Calculated properties

Within r2SCAN+SOC, Ti4AgZn intermetallic in P4/mmm is found to have a density of states within about 0.2 eV of the Fermi level of 0.644 states/eV per atom.
Within r²SCAN, a (100)-oriented surface of Sc2Ni2In intermetallic in P4/mbm (3.5 Å film) (remark: doubtful) is found to have a density of states within about 0.2 eV of the Fermi level of 0.717 states/eV per atom.
Within HSE, tin incorporated on the zinc sublattice (Sn_Zn) in Mg3PtPd2Zn3 intermetallic in P-62m (1 in 9) is found to have a substitution energy of -0.05 eV.
A neutral tellurium vacancy (V_Te) (next to 3 Cd and 1 Mg) in magnesium cadmium zinc telluride (MgCd3ZnTe5) in Cm (30-atom cell, from the pure elements) was studied in PET-OMat-S+D3(BJ) (machine-learned potential), where its defect formation energy equals 2.56 eV.
aluminum carbide (Al3C) in R-3m was studied in r²SCAN, where its density of states within about 0.4 eV of the Fermi level equals 0.227 states/eV per atom.
A neutral gold-on-zinc antisite defect (Au_Zn) (site 1 of 3) in barium gold zinc germanide (Ba2Au3Zn4Ge) in P-4m2 (30-atom cell) was studied in r2SCAN+SOC, where its density of states within about 0.4 eV of the Fermi level equals 0.405 states/eV per atom.
Within r2SCAN+rVV10, silver incorporated on the manganese sublattice (Ag_Mn) (next to 3 Br and 3 Cl) in Mn2Cl2BrI in Cm (1 in 8) (remark: doubtful: the moment doesn't fit the electron count, so bands are partly filled on this k-mesh) is found to have a net spin moment of the cell of 4.434 μB and a largest spin moment on one atom of 4.548 μB.
Within PBEsol+U+SOC, NdAgSn in P63mc is found to have a net moment of 1.00 μB/atom.
Within r²SCAN, a neutral iron vacancy (V_Fe) (site 2 of 2) in FeZnPO5 in P-1 (32-atom cell) is found to have a net spin moment of the cell of 4 μB and a largest spin moment on one atom of 3.280 μB.
A neutral silicon interstitial (Si_i) in barium copper silicide (Ba3Cu2Si4) in C2/m (27-atom cell, from the pure elements) was studied in r²SCAN, where its defect formation energy equals 1.04 eV.
Within MS0, a (110)-oriented surface of HfZrAg intermetallic in P4/mmm (6.8 Å film) is found to have a work function of 3.67 eV.
Within HSE06+D3(BJ), a neutral platinum-on-tellurium antisite defect (Pt_Te) (site 2 of 2) in ordered PtSe1.5Te0.5 in P1 (36-atom cell, from the pure elements) (remark: doubtful: it includes the strain energy of another functional's geometry) is found to have a defect formation energy of 1.56 eV.
Bi4Ca4RbKCs2 in I4mm was studied in HSE, where its shear modulus (Hill average) equals 8.51 GPa, its Young's modulus (Hill average) equals 21.82 GPa, its energy of mixing from CsRbCa2Bi2 and CsKCa2Bi2 in the P4mm structure equals 0.124 meV/atom, its Poisson's ratio (Hill average) equals 0.282, its longitudinal speed of sound in a polycrystal equals 2.539 km/s and its transverse speed of sound in a polycrystal equals 1.399 km/s.
Within GGA-PBEsol, NbV4B6 in Cmmm is found to have a density of states within about 0.4 eV of the Fermi level of 0.358 states/eV per atom.
Within HSE, Sb substituting for Ir in Ba2Ir3O9 in I23 (1 in 6) is found to have a density of states within about 0.4 eV of the Fermi level of 0.192 states/eV per atom.
Within vdW-DF3-opt2, strontium nickel platinum silicide (Sr2NiPt3Si4) in P-4m2 is found to have a density of states within about 0.4 eV of the Fermi level of 0.522 states/eV per atom.
Cl substituting for C in AgBC4N4 in P-43m (1 in 12) was studied in r²SCAN, where its mean distance from the doped site to its nearest neighbour equals 1.623 Å and its change in volume per atom equals -0.739 %.
the (101) tetragonal scheelite VBiO4 surface in I41/a (14.0 Å film) was studied in r²SCAN, where its ionization energy equals 6.29 eV.
Within r2SCAN-L, a neutral sulfur interstitial (S_i) in ZrHf3S5Te3 in P3m1 (48-atom cell, from the pure elements) (remark: doubtful: it includes the strain energy of another functional's geometry) is found to have a defect formation energy of 1.31 eV.
The (110) surface of Ir3Ni in P4/mmm (7.6 Å film) was studied in r²SCAN, where its mean distance to the nearest neighbour equals 2.544 Å, its distance between the film's outermost nuclei equals 5.601 Å and its shortest distance between two atoms equals 2.517 Å.
Ga substituting for Ge in Mg2Rh5B2Ge in P4/mbm (1 in 4) was studied in r²SCAN, where its density of states within about 0.4 eV of the Fermi level equals 0.221 states/eV per atom.
Within GGA-PBEsol, a (110)-cut slab of Co4Ni intermetallic (about 8 Å thick ({210} on the underlying cubic axes), with Cu for the outermost Co) is found to have a density of states within about 0.2 eV of the Fermi level of 1.141 states/eV per atom, a spin polarisation near the Fermi level of -68.06 % and a largest spin moment on one atom of 1.729 μB.
Within r²SCAN, a neutral carbon vacancy (V_C) (site 8 of 8) in Ta3Si5C8 in Pm (32-atom cell) is found to have a mean outward shift of the defect site's first shell of neighbours of -0.139 Å and a largest shift of a host atom of 0.272 Å.
Within TM, cobalt nickel silicide (CoNiSi) in Pnma is found to have a density of states within about 0.4 eV of the Fermi level of 0.798 states/eV per atom.